DFT results

crystal	symmetry	theory	remark	highest zone-center phonon [cm⁻¹]
Co₃Ag₂Cu₂ intermetallic	R3m	GGA-PBEsol	without LO-TO splitting	303
La₅YAg₄ intermetallic	P4/mmm	GGA-PBEsol	without LO-TO splitting	110
Nb₈Co intermetallic	I4/mmm	PET-OMat-S (machine-learned potential)	without LO-TO splitting	221
TaWMo₂ intermetallic	Immm	EAM (force field)	without LO-TO splitting	247
PtPdNi2	R-3m	MACE-MPA-0 (machine-learned potential)	without LO-TO splitting	266
gold tin phosphide (AuSn₅P₄)	I4/mmm	GGA-PBEsol	without LO-TO splitting	254
RuIrCu intermetallic	P4/nmm	MACE-MPA-0 (machine-learned potential)	without LO-TO splitting	212
Y6MnAs2	P-62m	GGA-PBEsol	without LO-TO splitting	218